Calculated properties

1. Ge₂OF₄ (Cc, no. 9), neutral oxygen-site vacancy, calculated in a cell of 28 atoms: r²SCAN+rVV10 mean outward relaxation of the nearest neighbours around the defect -0.291 Å, maximum host-atom displacement 0.433 Å
2. Ti₅NbC₂N₄ (P3m1, no. 156), neutral niobium-on-titanium antisite (site 4 of 5), calculated in a cell of 48 atoms: r2SCAN mean outward relaxation of the nearest neighbours around the defect 0.042 Å
3. Hf3P (Cmcm), neutral Hf vacancy (10-fold site), 24-atom cell: r2SCAN mean outward relaxation of the nearest neighbours around the defect -0.017 Å, maximum host-atom displacement 0.104 Å
4. barium platinum silicide (BaPtSi₃) (I4mm, no. 107), neutral platinum-site vacancy, calculated in a cell of 25 atoms: r2SCAN mean outward relaxation of the nearest neighbours around the defect 0.225 Å, maximum host-atom displacement 0.383 Å
5. NpCuPO (P4/nmm, no. 129), neutral oxygen-site vacancy, calculated in a cell of 32 atoms: PBEsol mean outward relaxation of the nearest neighbours around the defect 0.088 Å, maximum host-atom displacement 0.119 Å
6. Sr3Pd8Au (C2/m), neutral Pd vacancy (6-fold site), 36-atom cell: r2SCAN mean outward relaxation of the nearest neighbours around the defect -0.049 Å, maximum host-atom displacement 0.203 Å
7. Co8NiB2Si4 (I-42m), neutral Ni-on-Co antisite, 30-atom cell: r2SCAN mean outward relaxation of the nearest neighbours around the defect 0.013 Å, maximum host-atom displacement 0.035 Å
8. Hf₅S₃Se₅Te₂ (P3m1, no. 156), neutral selenium-on-sulfur antisite (site 3 of 3), calculated in a cell of 45 atoms: r²SCAN+D3(BJ) mean outward relaxation of the nearest neighbours around the defect 0.045 Å, maximum host-atom displacement 0.051 Å
9. magnesium mercury zinc sulfide (Mg₂Hg₂ZnS₅) (Cm, no. 8), neutral sulfur-site vacancy (next to 1 Hg, 1 Mg and 2 Zn), calculated in a cell of 30 atoms: HSE06 mean outward relaxation of the nearest neighbours around the defect -0.072 Å, maximum host-atom displacement 1.403 Å
10. ruthenium nickel silicide (RuNi₃Si₄) (R3, no. 146), neutral silicon-site vacancy (next to 5 Ni, 2 Ru and 6 Si), calculated in a cell of 32 atoms: r2SCAN mean outward relaxation of the nearest neighbours around the defect -0.018 Å, maximum host-atom displacement 0.136 Å
11. BaYPt2P2 (P-3m1), neutral Y vacancy, 24-atom cell: r2SCAN mean outward relaxation of the nearest neighbours around the defect -0.010 Å, maximum host-atom displacement 0.036 Å
12. BaAg₂Sn₃ intermetallic (P6/mmm, no. 191), neutral silver-site vacancy, calculated in a cell of 36 atoms: r2SCAN mean outward relaxation of the nearest neighbours around the defect -0.043 Å, maximum host-atom displacement 0.147 Å
13. Zn4SSeTe2 (Pmm2), neutral Se-on-S antisite, 32-atom cell: HSE06 mean outward relaxation of the nearest neighbours around the defect 0.093 Å, maximum host-atom displacement 0.095 Å
14. YScGa intermetallic (P4/nmm, no. 129), neutral gallium-on-scandium antisite, calculated in a cell of 24 atoms: r2SCAN mean outward relaxation of the nearest neighbours around the defect -0.020 Å, maximum host-atom displacement 0.104 Å
15. Cd₇ZnSe₅Te₃ (Pm, no. 6), neutral zinc-on-tellurium antisite (site 3 of 3), calculated in a cell of 32 atoms: HSE06 mean outward relaxation of the nearest neighbours around the defect -0.141 Å, maximum host-atom displacement 0.900 Å
16. iron silver zinc oxide (FeAg₂ZnO₄) (P2/m, no. 10), neutral iron-on-silver antisite (site 2 of 2), calculated in a cell of 32 atoms: r2SCAN mean outward relaxation of the nearest neighbours around the defect -0.234 Å, maximum host-atom displacement 0.238 Å
17. Hf₅CuZn₄ intermetallic (P4/mmm, no. 123), neutral hafnium-site vacancy (site 1 of 3), calculated in a cell of 40 atoms: r2SCAN mean outward relaxation of the nearest neighbours around the defect -0.226 Å, maximum host-atom displacement 0.227 Å
18. NiTeO₄ (Imma, no. 74), neutral oxygen-site vacancy (next to 1 Ni and 2 Te), calculated in a cell of 24 atoms: r2SCAN (remark: not the ground state) mean outward relaxation of the nearest neighbours around the defect -0.044 Å, maximum host-atom displacement 0.697 Å
19. Fe4Rh4Ni5 (P-1), neutral Rh vacancy, 26-atom cell: PBEsol mean outward relaxation of the nearest neighbours around the defect -0.045 Å, maximum host-atom displacement 0.119 Å
20. Co₇Ge₂Si₂ (P-6m2, no. 187), neutral cobalt-site vacancy (next to 5 Co, 3 Ge and 3 Si), calculated in a cell of 33 atoms: r2SCAN mean outward relaxation of the nearest neighbours around the defect -0.050 Å, maximum host-atom displacement 0.201 Å
21. MgY₂Ga₂ intermetallic (P4/mbm, no. 127), neutral magnesium-site vacancy, calculated in a cell of 30 atoms: r2SCAN mean outward relaxation of the nearest neighbours around the defect -0.004 Å, maximum host-atom displacement 0.133 Å
22. yttrium scandium gallium nitride (YSc₄GaN₆) (P2/m, no. 10), neutral nitrogen-site vacancy (site 3 of 4), calculated in a cell of 24 atoms: r2SCAN mean outward relaxation of the nearest neighbours around the defect 0.073 Å, maximum host-atom displacement 0.084 Å
23. CaAu₇ intermetallic (Fm-3m, no. 225), neutral gold-site vacancy (next to 12 Au), calculated in a cell of 32 atoms: r2SCAN mean outward relaxation of the nearest neighbours around the defect -0.066 Å, maximum host-atom displacement 0.066 Å
24. yttrium scandium aluminum nitride (YSc₃Al₄N₈) (Cm, no. 8), neutral aluminum-site vacancy (site 4 of 4), calculated in a cell of 48 atoms: r2SCAN mean outward relaxation of the nearest neighbours around the defect 0.189 Å, maximum host-atom displacement 0.250 Å
25. Zn7Ga3 (P-1), neutral Zn vacancy (site 3 of 4), 30-atom cell: PBEsol mean outward relaxation of the nearest neighbours around the defect -0.099 Å, maximum host-atom displacement 0.434 Å
26. UPS (P4/nmm), neutral P vacancy, 24-atom cell: PBEsol mean outward relaxation of the nearest neighbours around the defect 0.015 Å, maximum host-atom displacement 0.081 Å
27. titanium tin platinum selenide (TiSn₂PtSe₈) (P1, no. 1), neutral titanium-on-tin antisite (site 1 of 2), calculated in a cell of 24 atoms: rVV10 mean outward relaxation of the nearest neighbours around the defect -0.119 Å, maximum host-atom displacement 0.215 Å
28. CoTeBr (Cm), neutral Br vacancy, 36-atom cell: r²SCAN+rVV10 mean outward relaxation of the nearest neighbours around the defect 0.092 Å, maximum host-atom displacement 0.100 Å
29. Cd₈SSeTe₆ (R3m, no. 160), neutral tellurium-site vacancy (site 3 of 6), calculated in a cell of 48 atoms: HSE06 mean outward relaxation of the nearest neighbours around the defect -0.422 Å, maximum host-atom displacement 0.862 Å
30. Ti2WPd3Ge3 (Amm2), neutral Pd vacancy (site 1 of 2), 36-atom cell: r2SCAN mean outward relaxation of the nearest neighbours around the defect -0.095 Å, maximum host-atom displacement 0.375 Å
31. ZrNi4Cu (F-43m), neutral Cu-on-Zr antisite, 24-atom cell: r2SCAN mean outward relaxation of the nearest neighbours around the defect -0.037 Å, maximum host-atom displacement 0.083 Å
32. niobium germanide (Nb₅Ge) (Cmmm, no. 65), neutral germanium-site vacancy, calculated in a cell of 24 atoms: r2SCAN (remark: doubtful: the result may have an error that comes from the set-up or the analysis) mean outward relaxation of the nearest neighbours around the defect -0.030 Å